Simulation summary

monoclinic ZrO2 (P21/c), Nb on Zr's site next to a vacancy of O, charge +2, spin 1/2, on the O site with 3 Zr at a mean 2.09 Å, about C1 symmetry, nucleus: Nb with 6 O at 1.93 to 2.24 Å, part of the defect and with the most spin / PBEsol on HSE06 geometries (remark: not checked against measurements) / CQ(⁹³Nb): 73.3 MHz